GFN1-xTB (tight binding) gives zinc-blende Si0.5Ge0.5 [F-43m] (+1% axial strain in the [110] direction) a volume of 23 Å³ per atom.
BEEF-vdW predicts that monoclinic ordered Rb0.5K0.5AsF4 [C2] has a volume of 20 Å³ per atom.